r²SCAN gives interstitial W in 3C-SiC in F-43m (remark: this charge state isn't settled) a minimum W–C interatomic distance in charge state +2 of 1.84 Å.